Calculated properties

With transition-state theory on PBE0-D3(BJ) with Lindemann falloff, we obtain for the gas-phase reaction BHF2 → BF + HF (remark: the same calculation in ωB97M-V missed its lab check on main-group rates) a log10 of the rate constant in s⁻¹ (300 °C, in 100 Pa of N2) of -26.3.
Calculations on t-ZrO2 (space group P42/nmc) with 12.5% Si placed in adjacent cation planes in turn, the planes perpendicular to c of the polar phase (supercell of Zr28Si4O64, σij = 0 for all components) with DFT-PBEsol (remark: the same calculation in r2SCAN+rVV10 missed its lab check; the monoclinic phase is strongly distorted) yield an energy relative to the monoclinic phase of -61.5 meV per formula unit.
Calculations on polar orthorhombic (Pca21) ZrO2 with Mg on 3.12% of the cation sites and compensating vacancies on 1.56% of the O sites (epitaxial constraint: polar phase (111), biaxial strain -1%, orientation of lowest energy for this phase, 1 SQS, Zr31MgO63) with DFT (LDA) (remark: not checked against measurements) yield a shortest edge of the pseudocubic cell of 5.004 Å, a middle edge of the pseudocubic cell of 5.024 Å and a longest edge of the pseudocubic cell of 5.183 Å.
Calculations on Ti-substituted GaN in the rocksalt structure (cation-site occupancy: 18.8% Ti, 6.25% compensating vacancies) (zero external stress, random alloy modelled by one Ga36Ti9N48 SQS) with r2SCAN+rVV10 yield a volume per cation site of 18.79 Å³.
With rev-vdW-DF2, we obtain for the reaction AlH(CH3)Cl* → AlH(CH3)* + Cl* on Al/Sc-terminated Al3Sc(111) (remark: this method missed its lab check) an activation barrier from the adsorbed reactant of 0.03 eV and an energy of the transition state relative to the gas-phase reactant of -1.68 eV.
With ωB97X-D3(BJ), we obtain for the gas-phase silylation reaction Mo(N(CH3)2)4 + SiH4 → Mo(N(CH3)2)3(SiH3) + HN(CH3)2 a H-N distance (new bond in the second product) of 1.01 Å and a H-N Mayer bond order (new bond in the second product) of 0.98.
With r2SCAN+rVV10, we obtain for single Ru atom on freestanding 1H-MoS2 monolayer with one S vacancy in the top S layer (remark: not checked against measurements; assumes that the spin changes freely) a barrier to pass through the sheet from where it lands (from above) of 4.20 eV and a barrier to pass through the sheet from where it lands (from below) of 2.25 eV.
Calculations on F atom adsorbed on the surface of a freestanding 1T-ZrS2 monolayer with r2SCAN+rVV10 (remark: depends on the cell's size; not checked against measurements) yield a binding energy of the free neutral atom to the sheet (positive if bound) of 2.56 eV.
Calculations on SiHOCH3* dissociation into CH3O* + SiH* on the silicon-terminated (210) surface of HfSi (b < c < a setting) with r2SCAN+rVV10//rev-vdW-DF2 (remark: the same calculation in rev-vdW-DF2 missed its lab check) yield an activation barrier from the adsorbed reactant of 0.46 eV.
Calculations on migration of the W interstitial in theta-Al2O3 (path: the lowest for long-range travel along one line, charge +2) with DFT-HSE06 (remark: a rival form or path lies close; the supercell may bias an open shell's anisotropy; not checked against measurements) yield a slope of the migration barrier with tensile biaxial strain in the (001) plane of 3 meV/% and a slope of the migration barrier with tensile strain under uniaxial stress along [100] of -67 meV/%.
Calculations on the reaction [C7H18NSi]* + Hf(NMe2)4 → NMe2* + [C7H18NSi]Hf(NMe2)3* (Hf(NMe2)4 = tetrakis(dimethylamido)hafnium) at a full inhibitor layer of (diethylamino)trimethylsilane (bound by SiMe3(NEt2) → SiC7H18N* + ½ H2; 2.0 per nm²) on clean W(110) (cell footprint 1.48 nm², gas pressure set to 10 Pa) with transition-state theory on optB88-vdW//r2SCAN+rVV10 (remark: not checked against measurements; an unconfirmed saddle; its electronic state is in doubt; with estimated vibrations) yield a log10 of the rate constant of the reaction from the adsorbed state in s⁻¹ (250 °C) of -13.2.
With DFT-r2SCAN, we obtain for the Σ75 (7-51)[11-2] symmetric tilt grain boundary in fcc Au (remark: this method missed its lab check; may include another fault beside the boundary; a lower structure may exist; may depend on the cell's size; the boundary is a wide layer) a grain boundary energy of 0.351 J/m² and an excess volume per area of 0.26 Å.
With TASK, we obtain for an undercoordinated Si atom with three Si neighbours near the interface of an Al-doped HfO2/SiO2 stack on Si(001) (distance from interface 1 0.7 Å, within Si, upper (001) face adjoining SiO2) (remark: one site in one model; shallow levels aren't counted) a stable charge with the Fermi level at the VBM of Si of 0.00 e and a stable charge with the Fermi level at the CBM of Si of -1 e.
With scalar-relativistic r2SCAN, we obtain for an isolated Si⁰–As⁰ atom pair (silicon projectile, arsenic target at rest, energies in the laboratory system, classical scattering by the repulsive branch of the lowest state identified) (remark: not checked against measurements) a nuclear stopping cross section (at 137 eV) of 179 eV Å², a nuclear stopping cross section (at 412 eV) of 310 eV Å², a nuclear stopping cross section (at 1375 eV) of 526 eV Å² and a nuclear stopping cross section (at 4125 eV) of 731 eV Å².
Calculations on Y,Nb-codoped polar orthorhombic HfO2 (Pca2₁) with 6.25% Y and 6.25% Nb on the cation sites (biaxially strained (0%) (001) film, one Hf28Y2Nb2O64 special quasi-random supercell, monodomain state, direction 1 the long axis and direction 3 the polar axis, with P measured from fluorite) with DFT-PBEsol (remark: not checked against measurements) yield an elastic constant C44 of 87 GPa, an elastic constant C55 of 88 GPa and an elastic constant C66 of 127 GPa.
With DFT-r2SCAN, we obtain for an In atom (bonded to 5 O and 1 H; to 5 O without the defect; 2.16 Å from the defect) at interstitial H (charge -1; as H on metal; nearest metals In at 1.9 Å, In at 2.0 Å, In at 2.2 Å, In at 3.2 Å and Zn at 3.3 Å) in indium zinc oxide (amorphous, 5 In per 1 Zn) (remark: not checked against measurements; a learned potential made the glass; usually not the lowest form at this charge; without the cell's charged background, about 0.2 eV higher per unit of positive charge; with the core hole its sign may differ) an initial-state In 1s binding-energy shift (relative to its element's mean in the defect-free film) of 0.28 eV and an initial-state In 1s binding-energy shift (relative to the same atom without the defect) of 0.12 eV.
Calculations on rock-salt NbC (Fm-3m) (DFT-r2SCAN optimised crystal structure) with DFT-r2SCAN yield a ballistic conductance per area (across the (001) plane) of 0.920 ×10¹⁵ S/m², a ballistic conductance per area (across the (110) plane) of 1.05 ×10¹⁵ S/m² and a ballistic conductance per area (across the (111) plane) of 1.11 ×10¹⁵ S/m².
Calculations on pyrrole adsorbed on fluorinated monoclinic HfO2(-111), with 18.3 F per nm² (adsorbed as the whole molecule, 0.76 per square nanometre) with rev-vdW-DF2//r2SCAN+rVV10 (remark: not checked against measurements; the surface is metastable, as it has a lower form; a bond of the surface opens) yield an adsorption energy (negative if bound) of -0.61 eV.
Calculations on Al–Br bond cleavage in Al(N(CH3)2)2Br* to give Al(N(CH3)2)2* and Br* on the Al-terminated (110) surface of Al3Ta with r2SCAN+rVV10//rev-vdW-DF2 (remark: the same calculation in rev-vdW-DF2 missed its lab check; the top lies below the separated reactants or products) yield an activation barrier from the adsorbed reactant of 0.62 eV and an energy of the transition state relative to the gas-phase reactant of -2.74 eV.
Calculations on tricarbonyl(trimethylenemethane)ruthenium adsorbed on a full inhibitor layer of HCOOH (bound by HCOOH + OH* → CHO2* + H2O; 1.4 per nm²), less one molecule per cell, on methylated amorphous SiO2 with 2.8 Si-CH3/nm² and 1.4 OH/nm² (model of SiOCH) (1.45 nm² surface unit cell) with transition-state theory on r2SCAN+rVV10 (remark: not checked against measurements; one patch of a glass that a learned potential made; the slab may have a lower form; with estimated vibrations) yield a log10 of the rate constant of molecular desorption in s⁻¹ (150 °C) of 12.5.
With DFT-PBEsol, we obtain for the band of the Ge-Si stretch of SiH3 bonded to Ge (mixed with the motion of the slab's own bonds; one mode per cell) at the reacting site after the step SiH4(g) → SiH3* + H* (at the two atoms of one dimer (bare Si and bare Ge)) on (2×1) Si(001) with H termination everywhere else (2.4 nm² supercell) (remark: not checked against measurements; the product may have lower forms; rough, from few k-points) an infrared intensity (per cell, summed over both in-plane directions) of 0.8 km/mol.
With r2SCAN+rVV10//rev-vdW-DF2, we obtain for the reaction W((CH3)3CN)2(N(CH3)2)2(g) + 2 SiHCl3(g) + 3 H2(g) → WSi2(s) + 2 CH3C(CH2)CH3(g) + 2 CH3NCH2(g) + 6 HCl(g) + 2 NH3(g) (remark: this method missed its lab check, putting depositions too far uphill) an electronic reaction energy of 6.50 eV, a reaction free energy with each gas at 1 bar (200 °C) of 1.88 eV, a reaction free energy with each gas at 1 bar (300 °C) of 0.95 eV and a reaction free energy with each gas at 1 bar (400 °C) of 0.04 eV.
With binary-encounter-Bethe (BEB) theory on Hartree-Fock orbitals with an ωB97M-V threshold, we obtain for gaseous MnBr(CO)3 (name: bromotricarbonylmanganese) (remark: not checked against measurements; its ionization threshold is unsure; Hartree-Fock's electronic state may differ from DFT's) an electron-impact ionization rate coefficient (Maxwellian electrons, kT = 2 eV) of 3.1e-16 m³/s, an electron-impact ionization rate coefficient (Maxwellian electrons, kT = 3 eV) of 2.4e-15 m³/s, an electron-impact ionization rate coefficient (Maxwellian electrons, kT = 5 eV) of 1.5e-14 m³/s and an electron-impact ionization rate coefficient (Maxwellian electrons, kT = 10 eV) of 8.3e-14 m³/s.
With r2SCAN+rVV10, we obtain for the band of the bend of CH bonded to two C and Hf (mixed with the C-C stretch of CH bonded to two C and Hf; the 2nd highest in wavenumber of 5 such; 2 modes per cell) at the reacting site after the step N-H* + HfCp(NMe2)3 → N-Hf(C5H5)(NMe2)2* + HNMe2 on β-Si3N4(0001) with 6.0 NH2 and 6.0 NH per nm² (1.5 nm² cell) (remark: the product may have lower forms) a share of the named motion in the band of 79 %.